Computed values

At the DFT (PBEsol) level, BaGa2ZrO6 in P4/mmm shows a computed minimum direct band gap of 2.225 eV.

At the HSE06@PBE level, rock-salt strontium selenide (under an applied pressure of 2 GPa) shows a computed minimum direct band gap of 3.712 eV. As measured, SrSe (NaCl structure, Fm-3m) at ambient pressure has a smallest direct gap of 4.47 eV (2 K, at X).

At the hybrid DFT (HSE06) level, Li₂AgCl₃ in Immm (biaxially strained by +0.8% in the (100) plane) shows a computed minimum direct band gap of 5.239 eV.

According to GW (G0W0@PBE), AlBNP in P3m1 (biaxially strained by -1% in the (0001) plane) has a computed minimum direct band gap of 2.281 eV.